Calculated properties

r2SCAN molecular dynamics run on H/W(110) at a coverage of 7.1 atoms/nm², recoil ejection of WH from the surface, outward-normal kick to the whole WH group incl. shared ligands, 10 W-W, 2 W-H and 2 H-W bonds to the surface, W 1.07 Å below the highest atom, 0.85 nm² cell, 0 K (remark: this method missed its lab check on differences between elements' cohesive energies; it probably has to squeeze past another atom) finished: threshold recoil energy (at which the W leaves as W) = 10.9 eV
HSE06 on r2SCAN geometries run on amorphous In-Ga oxide (In:Ga = 1:2), Ga atom (neighbours O at 1.87, 1.92, 1.96 and 2.00 Å; H at 1.70 Å; nearest metal In at 3.05 Å; 1.7 Å from the defect) at an O vacancy with one H 2.7 Å away (charge -1; as H on metal; the missing O was bonded to 1 In and 2 Ga; the metals nearest to the vacant site are Ga at 0.8 Å, In at 2.3 Å, Ga at 2.8 Å, Ga at 3.2 Å and Ga at 3.5 Å) (remark: such values missed their lab check; a learned potential made the glass; metals trap two of the electrons, and in HSE06 such forms are almost never as stable as charge +1) finished: quadrupole interaction constant C_Q of the ⁷¹Ga nucleus = 29.5 MHz, EFG asymmetry parameter η = 0.06